Calculated properties

When LaPt3Ge (I4mm, No. 107) is calculated with r2SCAN meta-GGA, the ratio of absorption cross-section to particle volume for a small sphere suspended in water at wavelengths of 400 to 700 nm is 15 μm²/μm³ and the ratio of absorption cross-section to particle volume for a small sphere suspended in water at wavelengths of 700 to 1350 nm is 5.4 μm²/μm³.

We ran r2SCAN meta-GGA on Sr5InAl5 (P-6m2, No. 187) and found that its plasma frequency ω_p is 2.43 eV, its Fermi velocity v_F (rms) is 3.34 ×10⁵ m/s, its figure of merit ρ_0λ is 31.5 ×10⁻¹⁶ Ω m², its lowest Drude plasma frequency is 2.31 eV, its ħω_p (max) is 2.63 eV and its ρλ along the most favorable axis is 28.2 ×10⁻¹⁶ Ω m².